Computed values

At the HSE06 level, Be2Ge2P3Bi (space group C2) shows a mass density of 4.940 g/cm3, a mean nearest-neighbour (NN) spacing of 2.252 Å, a lattice parameter a of 12.04 Å, a unit cell dimension b of 5.378 Å, a c of 5.397 Å and a ∠(a, c) of the conventional cell of 116.5 °.
According to MACE-MPA-0 (machine-learned potential), Cs2KZrOH5 (space group I4mm) (+1% uniaxial strain along [100]) has a strain-induced change in total energy of 0.184 meV atom⁻¹ and a uniaxial stress (tension positive) of 0.279 GPa.
At the PET-OMat-S (machine-learned potential) level, Ir4BiSb3P4 (space group P1, No. 1) shows a B0 of 143 GPa.
According to HISS+SOC, AgHg2GaS4 (space group I-42m, No. 121) has a θD from the mean sound velocity of 217.9 K.